Calculated properties

PBEsol predicts that rhombohedral AgBr₃(112̄0) (R3̄m) (12.5 Å slab) has a surface energy of 0.11 J/m^2. PBEsol predicts that tetragonal MnGaSi(1 0 1) (I4/mmm) (8.7 Å slab) has a surface energy of 1.95 J/m^2. r2SCAN predicts that orthorhombic Al₂PAs(1 0 0) (Pmn2₁) (5.9 Å slab) has a surface energy of 0.91 J/m^2. SevenNet-l3i5 (machine-learned potential) gives orthorhombic La₂CuSn₆(0 1 0) (Amm2) (8.9 Å slab) a surface energy of 0.56 J/m^2. SevenNet-0 (machine-learned potential) gives CuAl2-type AgIn₂(1 0 0) (13.6 Å slab) a surface energy of 0.40 J/m^2. SevenNet-l3i5 (machine-learned potential) gives orthorhombic LaSeCl(1 0 0) (Pnma) (15.0 Å slab) a surface energy of 0.57 J/m^2. PET-OMat-S (machine-learned potential) predicts that the (110) surface of Ti2FeIr (P4/mmm) (6.3 Å film) has a surface energy of 2.12 J/m^2. MS0 gives monoclinic Ga₂AlAsTe₃(0 1 0) (Cm) (10.2 Å slab) (remark: doubtful: it includes the strain energy of another functional's geometry) a surface energy of 0.40 J/m^2.